Compound	Case	Method	Remark	Result
a single Ir adatom on Ir(111)	-	r2SCAN+rVV10	this method missed its lab check on barriers	hopping diffusion barrier in the easiest direction 0.352 eV
dimerized Ge(100)-(2×1) with one terminal Ge-F bond per dimer atom	etch step (*Ge)GeF3 + HF(g) → *GeH + GeF4(g) (HF breaking the last Ge-Ge back bond; once the site has reacted with 2 F2), 1.28 nm² cell	r2SCAN+rVV10	this method missed its lab check on barriers; a higher saddle may lie on the way; may include the relief of strain in an etched pit; the by-product is still bonded	reverse barrier (from the adsorbed products) 1.14 eV
the aqueous cleavage of the Si-C bond of Si(OSiH3)3-CH3 (a cluster model of a low-k organosilicate) by F⁻ with NH4⁺	3 further explicit waters, etchant at 1 mol/L, its parts already together, direct path with no adduct	ωB97M-V/C-PCM//B3LYP-D4	this method missed its lab check	Gibbs energy of the reactant complex relative to the separated reactants (25 °C) 42.9 kJ/mol; Gibbs energy of the transition state relative to the separated reactants (Si-F forms, Si-C breaks and H transfer, 25 °C) 193.1 kJ/mol; Gibbs energy of the product complex relative to the separated reactants (25 °C) -64.4 kJ/mol
Mg + Sb system (two neutral atoms in free space)	lowest electronic state found, head-on collision, by centre-of-mass energy	scalar-relativistic ωB97M-V	not checked against measurements	distance of closest approach (at 1 eV) 2.150 Å; distance of closest approach (at 3 eV) 1.944 Å; distance of closest approach (at 10 eV) 1.643 Å; distance of closest approach (at 30 eV) 1.322 Å; distance of closest approach (at 100 eV) 1.014 Å; distance of closest approach (at 300 eV) 0.776 Å
wurtzite AlN with B on 8.33% of the cation sites, with the dopants filling adjacent basal planes in turn	stress-free, Al44B4N48 cell, lowest unconstrained path found for polarization reversal in 48 formula units	HSE06 on r2SCAN+rVV10 geometries	not checked against measurements	switching barrier 84.0 meV per formula unit
amorphous InGaZnO4 (cooled at 3 K/ps)	Zn atom (bonded to 5 O; 3.04 Å from the defect) at interstitial H (charge -1; as a hydroxyl; nearest metals Zn at 2.3 Å, Zn at 2.5 Å, In at 2.6 Å, In at 2.6 Å and Ga at 3.0 Å)	r2SCAN meta-GGA	such values missed their lab check; a learned potential made the glass; it may ionize in a larger cell; metals trap two of the electrons, and in HSE06 such forms are almost never as stable as charge +1	quadrupole coupling C_Q of ⁶⁷Zn -15.5 MHz; field-gradient asymmetry η 0.67
clean Cu(111)	Br atom (bonded to Ti, and to Cu of the surface; one of 2 alike) of intact adsorbed TiBr4, coverage 1.14 per nm²	RPBE ΔSCF on r2SCAN+rVV10 geometries	not checked against measurements	core-level Br 3d5/2 binding-energy shift (relative to Br bonded to Ti in gaseous TiBr4, after adding the adsorbate-free surface's work function) -2.40 eV
t-phase HfO$_{2}$ (space group P42/nmc) with 6.25 cation% In and 6.25 cation% Ta	stress-free, one quasi-random Hf28In2Ta2O64 cell	r2SCAN+rVV10	-	effective coordination number of In 5.9; mean bond length of In 2.171 Å; effective coordination number of Hf 6.5; mean bond length of Hf 2.131 Å; effective coordination number of Ta 5.1; mean bond length of Ta 1.968 Å
Si-O hydrolysis in Si(NH$_{2}$)$_{3}$-OSiH$_{3}$ (SiON cluster model, aqueous, H$_{3}$PO$_{4}$-assisted)	3 further explicit waters, etchant at 1 mol/L, an alternative to the lowest path found, associative path	PBE0-D3(BJ)/SMD//B3LYP-D4	this method missed its lab check	Gibbs energy barrier at 25 °C (largest rise from the reactants or any minimum reached first) 97.7 kJ/mol
Al substituting for Sc at the coincidence interface of Al3Sc(111) with two sheets of graphene	one antisite atom per 0.87 nm², matched at 3:16 surface cells, rotated by 30°, graphene strained by 1.8% and 1.8%	RPBE+D4	the same calculation in r2SCAN missed its lab check; an idealized interface, with no sites tried inside the graphene	Rice-Wang change in the work of separation per antisite atom (negative if embrittling) (antisite atom on the graphene fracture surface) 3.54 eV
the reaction MoH2Cp2* + O* → MoH2(cyclo[CCHCHCHCH])(Cp)* + OH* on Mo(110) precovered with 11.4 O per nm²	1.75 nm² cell	rev-vdW-DF2	this method missed its lab check on clean surfaces' barriers; the layer has a lower arrangement that the search missed; the layer rearranges into a higher form than its reference, and a lower one may exist; it binds differently on the clean surface; the clean surface's cell may differ in width	energy of the transition state less that on the clean surface, both relative to the gas 3.33 eV
amorphous Si$_{3}$N$_{4}$ with surface densities of 4.3 NH$_{2}$ and 4.3 NH per nm²	reaction N-H* + Hf(NO3)4 → N-Hf(NO3)3* + HNO3 at a full inhibitor layer of acetic acid (bound by AcOH + NH2* → C2H3O2* + NH3; 4.3 per nm²), 1.16 nm² cell, gas at 10 Pa	transition-state theory on ωB97M-V//r2SCAN+rVV10	not checked against measurements; from a constrained structure, not a true saddle; its edge-sharing tetrahedra may be unusually reactive; one patch of a glass that a learned potential made; the slab has a lower form; with estimated vibrations	Arrhenius activation energy of the reaction from the adsorbed state (250 °C) 1.61 eV; log10 of the rate constant of the reaction from the adsorbed state in s⁻¹ (250 °C) -2.4; log10 of the reverse rate constant in s⁻¹ (250 °C) 12.1; log10 of the reaction probability per collision (250 °C) -10.4
the reaction CH3C(C)CC(CH3)CHO* → CH3C(C)CC(CH3)CO* + H* on Ru(10-11)	-	r2SCAN+rVV10//rev-vdW-DF2	not checked against measurements	reaction energy (each species adsorbed separately) -0.56 eV
(110) surface of silicon with every outermost atom terminated by a single hydrogen atom	etch step (*Si)SiCl3 → *SiCl + SiCl2(g) (SiCl2 leaving; once the site has reacted with 2 HCl), 1.25 nm² cell	r2SCAN+rVV10	may include the relief of strain in an etched pit	length of the new Si-Cl bond in the product 2.09 Å
the reaction HCl* → Cl* + H* on Si-terminated C54-TiSi2(111) precovered with 8.8 Si per nm²	1.36 nm² cell	optB88-vdW//rev-vdW-DF2	the same calculation in rev-vdW-DF2 missed its lab check on clean surfaces' barriers	activation barrier from the adsorbed reactant 0.36 eV; reverse activation barrier from the separately adsorbed products 1.30 eV; energy of the transition state relative to the gas-phase reactant 0.08 eV; energy of the transition state less that on the clean surface, both relative to the gas 0.22 eV
pair of neutral Cs atoms in vacuum	lowest electronic state found	scalar-relativistic r2SCAN	-	highest occupied orbital energy (0.8 Å apart) -4.28 eV; highest occupied orbital energy (0.9 Å apart) -3.55 eV; highest occupied orbital energy (1 Å apart) -2.94 eV; highest occupied orbital energy (1.1 Å apart) -2.01 eV; highest occupied orbital energy (1.2 Å apart) -1.94 eV; highest occupied orbital energy (1.3 Å apart) -1.81 eV